Computed values

r2SCAN+rVV10 run on rock-salt ScC [Fm3̄m] finished: interfacial adhesion work W_adh with Cu(111) at the r²SCAN+rVV10 level = 2.20 J m-2, Cu(111) interface energy σ_int from r2SCAN+rVV10 = 0.07 J m-2, wetting ratio Wad/2γ with Cu(111) (r²SCAN+rVV10) = 0.59
r2SCAN+rVV10 run on Sc3Ga4 [Immm], partner: Cu(111), face: (1 0 0) finished: interfacial adhesion work W_adh with Cu(111) at the r²SCAN+rVV10 level = 2.68 J m-2, wetting ratio Wad/2γ with Cu(111) (r²SCAN+rVV10) = 0.72, Cu(111) interface energy σ_int from r2SCAN+rVV10 = 0.73 J m-2